Simulation summary

zirconium aluminum phosphide (Zr3AlP) (space group #63) by SOGGA11 => E_f -0.90 eV per atom
strontium lutetium indium telluride (Sr2LuInTe4) (space group #10) by TPSS (remark: doubtful: it includes the strain energy of another functional's geometry) => E_f -1.33 eV per atom
PtSeTe (space group C2/m) by vdW-DF3-opt1 => E_f -0.34 eV per atom
Ba2CoCu2O2Se2 (space group #139) by r2SCAN (remark: doubtful) => E_f -1.49 eV per atom
intermetallic V2Ir (space group #139) by HSE06 => E_f -0.49 eV per atom
strontium zirconium oxide (Sr4Zr4O11) (space group #38) by vdW-DF-cx (remark: doubtful: it includes the strain energy of another functional's geometry) => E_f -3.50 eV per atom
intermetallic Co3PtNi2 (space group #156) by N12 (remark: doubtful: it includes the strain energy of another functional's geometry) => E_f 0.05 eV per atom
molybdenum gallium carbide (Mo3GaC2) (space group #194) by SevenNet-0 (machine-learned potential) => E_f -0.15 eV per atom
intermetallic LaYMgAl (space group #99) by PBEsol => E_f -0.25 eV per atom
C8Hf4MoSi3 (space group #156) by r2SCAN => E_f -0.11 eV per atom
Ca2CoO6P (space group #225) by r2SCAN => E_f -2.36 eV per atom
intermetallic PtAg3Cu4 (space group #25) by LDA (remark: doubtful: it includes the strain energy of another functional's geometry) => E_f 0.04 eV per atom